1. F⁻-induced Si-Ge bond rupture with NH4⁺ present in the SiH2(GeH3)-GeH3 cluster model of SiGe in aqueous media, 3 more waters included explicitly, 1 mol dm⁻³ etchant with its components already associated, proceeds directly with no adduct: r2SCAN-D4/SMD//B3LYP-D4 (remark: this method missed its lab check; the change with temperature is unreliable; rough, as its top isn't a saddle; a lower path may exist; ωB97M-V's barriers for Ge and SiGe are far above those from measured etch rates) log10 of the Eyring rate constant per bond (s⁻¹) at 80 °C and 1 M preassociated etchant -3.5
2. aqueous cleavage of the Si-H bond of Si(BH3⁻)(SiH3)(OH)-H (a cluster model of silicon with boron) by HF2⁻, 3 additional explicit water molecules, 1 M etchant, direct pathway without adduct formation: DLPNO-CCSD(T)/CBS//B3LYP-D4 plus ωB97M-V/SMD solvation (remark: this method missed its lab check; the change with temperature is unreliable; continuum solvation is poor at so high a charge) decadic logarithm of the Eyring–Polanyi rate per bond in s⁻¹ at 80 °C with etchant at 1 mol dm⁻³ -4.4
3. the aqueous cleavage of the Si-F bond of Si(OH)2F-F by water, 3 further explicit waters, in pure water, associative path: DLPNO-CCSD(T)/CBS//B3LYP-D4 plus ωB97M-V/SMD solvation (remark: this method missed its lab check; the change with temperature is unreliable) log10 of the Eyring rate constant per bond (s⁻¹) in pure water at 80 °C 2.6, log10 of the Eyring rate constant per bond (s⁻¹) in pure water at 160 °C 2.9
4. neutral Si–N hydrolysis of Si(NH2)3-NH2 (Si3N4 cluster model) in water, 3 additional explicit water molecules, pure water, associative mechanism: DLPNO-CCSD(T)/CBS//B3LYP-D4 plus ωB97M-V/SMD solvation (remark: this method missed its lab check; the change with temperature is unreliable; ωB97M-V's Si-N barriers are far below those from measured etch rates) log10 of the Eyring rate constant per bond (s⁻¹) in pure water at 80 °C -0.8, log10 of the Eyring rate constant per bond (s⁻¹) in pure water at 160 °C 0.3
5. neutral Si–N hydrolysis of Si(NH2)F2-N(SiH3)2 (Si3N4 cluster model) in water, 3 additional explicit water molecules, pure water, associative mechanism: LC-ωPBE-D3(BJ)/SMD//B3LYP-D4 (remark: this method missed its lab check; the change with temperature is unreliable; probably overstates the barrier, as another protonated group would leave first; ωB97M-V's Si-N barriers are far below those from measured etch rates) log10 of the Eyring rate constant per bond (s⁻¹) in pure water at 80 °C 5.7, log10 of the Eyring rate constant per bond (s⁻¹) in pure water at 160 °C 6.0
6. breaking of the Si-N bond by F⁻(aq) in silicon nitride modeled as the cluster Si(NH2)2(OH)-NH2, with 3 extra explicit water molecules and 1 M etchant, via an associative route: DLPNO-CCSD(T)/CBS//B3LYP-D4 plus ωB97M-V/SMD solvation (remark: this method missed its lab check; the change with temperature is unreliable; ωB97M-V's Si-N barriers are far below those from measured etch rates) decadic logarithm of the Eyring–Polanyi rate per bond in s⁻¹ at 80 °C with etchant at 1 mol dm⁻³ 1.4
7. H3PO4 attack on Ga(OH)2(H2O)–OSn(OH)3 with rupture of the Ga–O bond in aqueous solution (molecular model of indium, gallium, zinc or tin oxides such as IGZO or ITO), 3 additional explicit waters, etchant concentration 1 mol/L, via initial coordination of the entering group to the metal: PBE0-D3(BJ)/SMD//B3LYP-D4 (remark: this method missed its lab check; the change with temperature is unreliable; rough, as its top isn't a saddle; the metal has fewer neighbors than in many solids, so may react far more easily than its film; the metal may hold too few waters; ωB97M-V's barriers on metals are below measured ones; forms with a further bridge, which can be much lower, were left out) decadic logarithm of the Eyring–Polanyi rate per bond in s⁻¹ at 80 °C with etchant at 1 mol dm⁻³ 8.6, decadic logarithm of the Eyring–Polanyi rate per bond in s⁻¹ at 160 °C with etchant at 1 mol dm⁻³ 9.5
8. oxidation of the In–P bond in In(OH)2(H2O)-PH2 (a cluster model of InP) by aqueous H2O2 in the presence of H3O⁺, 3 additional explicit water molecules, 1 M preassociated etchant, stepwise oxidation: LC-ωPBE-D3(BJ)/SMD//B3LYP-D4 (remark: this method missed its lab check; the change with temperature is unreliable; the metal has fewer neighbors than in many solids, so may react far more easily than its film; the metal may hold too few waters; ωB97M-V's barriers on metals are below measured ones) log10 of the Eyring rate constant per bond (s⁻¹) at 80 °C and 1 M preassociated etchant -6.1